Simulation summary

Q: What does PBE give for monoclinic TlHg3O2F3 (Cm)?
A: The D_calc is 8.15 g cm⁻³, the signed distance to the hull of all other phases (positive above) is -3 meV/atom and the cohesive energy of the solid is 2.37 eV per atom.

Q: What does r2SCAN+rVV10 give for rhombohedral GdHBr (R-3m)?
A: The maximum local moment m_max is 6.90 Bohr magnetons, the modulus of the electron spin polarization P(EF) is 0.0 % and the energy gain of the FM state over the most stable alternative spin configuration is -29 meV per magnetic atom.

Q: What does r2SCAN+U give for tetragonal Ba2MnF6 (I4/mmm)?
A: The calculated direct band gap is 4.24 eV.

Task: estimate the r2SCAN+U result for BiCoAsO6 (P312).
Answer: calculated electronic band gap 0.92 eV

Q: What does HSEsol give for defect chalcopyrite CdIn2Te4 (I-4)?
A: The calculated electronic band gap is 1.65 eV.
In experiments on it, the band gap is 1.15 eV (indirect).

Q: What does PBE give for EuMgAg (Pnma)?
A: The maximum local moment m_max is 6.83 Bohr magnetons, the magnetic polarization J is 0.00 T, the modulus of the electron spin polarization P(EF) is 0.0 % and the energy gain of the FM state over the most stable alternative spin configuration is -3 meV per magnetic atom.

Task: estimate the r2SCAN+U result for triclinic FeThF6 (P-1).
Answer: D_calc 5.15 g cm⁻³ and signed distance to the hull of all other phases (positive above) 98 meV/atom

Q: What does PBE give for Cd3TeO6 (P21/c)?
A: The net spin moment is 0.00 μB/atom.